First-principles data

C on the O site paired with N on the O site in α-Al2O3 (defect charge 0, C1 point symmetry) was studied in PBEsol at r2SCAN's lattice, where its N–C bond length at the defect equals 1.536 angstrom.
An N atom (in C2H6N; bonded to 2 C, and to Si of the surface) of reacted Hf(NMe2)4 (split into C6H17HfN3 (on N and Si), H (on N) and C2H6N (on Si)) on bare β-Si3N4(10-10) (coverage 0.76 per nm²) was studied in r2SCAN+rVV10 (remark: other products may be lower), where its interatomic distance between bonded N and C atoms equals 1.46 angstrom, its r(N_ads–Si_surf) equals 1.72 angstrom and its height along the surface normal, measured from the adsorbate-free slab's topmost heavy atom equals 2.1 angstrom.
An N atom (in C6H18N3Sn; bonded to 2 C and Sn) of reacted Sn(NMe2)4 (split into C6H18N3Sn (on Al) and C2H6N (on Al)) on bare Al(111) slab (areal coverage of 0.91 per square nanometer) was studied in r2SCAN+rVV10 (remark: other products may be lower), where its interatomic distance between bonded N and C atoms equals 1.44 angstrom, its interatomic distance between bonded N and Sn atoms equals 2.06 angstrom and its height along the surface normal, measured from the adsorbate-free slab's topmost heavy atom equals 4.4 angstrom.
Within r2SCAN+rVV10, an N atom (in C8H26N4Zr; bonded to 2 C and Zr; one of 2 alike) of reacted Zr(NMe2)4 (turned into C8H26N4Zr (with H2 from the slab, on O)) on hydroxylated anatase TiO2(001) slab with 4.7 terminally bound OH per nm² of surface (areal coverage of 0.78 per square nanometer) (remark: the real surface's full reconstruction is left out; other products may be lower) is found to have an interatomic distance between bonded N and C atoms of 1.45 angstrom, an interatomic distance between bonded N and Zr atoms of 2.08 angstrom and a height along the surface normal, measured from the adsorbate-free slab's topmost heavy atom of 2.7 angstrom.
Within r2SCAN+rVV10, an N atom (in C12H30N4W; bonded to C and W, and to Ta of the surface; one of 2 alike) of reacted W(NtBu)2(NMe2)2 (split into C10H24N3W (on N and Ta) and C2H6N (on Ta)) on bare cubic TaN(100), distorted (coverage 0.65 per nm²) (remark: the thin slab distorts; the surface is metastable, as it has a lower form; other products may be lower) is found to have an interatomic distance between bonded N and C atoms of 1.48 angstrom, an interatomic distance between bonded N and W atoms of 2.09 angstrom, a r(N_ads–Ta_surf) of 1.93 angstrom and a height along the surface normal, measured from the adsorbate-free slab's topmost heavy atom of 1.6 angstrom.
An N atom (in C5H4N; bonded to 2 C, and to Pt of the surface) of reacted pyridine (split into C5H4N (on O and Pt) and H (on Pt)) on p(2×2)-O/Pt(111) (0.25 ML, fcc hollow) (areal coverage of 0.94 per square nanometer) was studied in r2SCAN+rVV10 (remark: other products may be lower), where its interatomic distance between bonded N and C atoms equals 1.36 angstrom, its r(N_ads–Pt_surf) equals 2.07 angstrom and its height along the surface normal, measured from the adsorbate-free slab's topmost heavy atom equals 1.0 angstrom.
Within r2SCAN+rVV10, an N atom (in C4H13N2O3Si; bonded to 2 C and Si) of the adsorbed product of the step O-SiH(NMe2)2* + O3 → O-Si(NMe2)2(OOOH)* (earlier: SiH(NMe2)3 binds at O-H and loses NMe2 as HNMe2) on low-cristobalite SiO2 (101) facet terminated by single silanols at 4.9/nm² (areal coverage of 0.61 per square nanometer) (remark: the product may have lower forms) is found to have an interatomic distance between bonded N and C atoms of 1.45 angstrom, an interatomic distance between bonded N and Si atoms of 1.68 angstrom and a height along the surface normal, measured from the adsorbate-free slab's topmost heavy atom of 2.1 angstrom.
Within HSE06 at r2SCAN's lattice, As on the Si site paired with a N interstitial in 4H-SiC (polytype 4H, defect charge +1, local symmetry C1) is found to have a N–C bond length at the defect of 1.349 angstrom.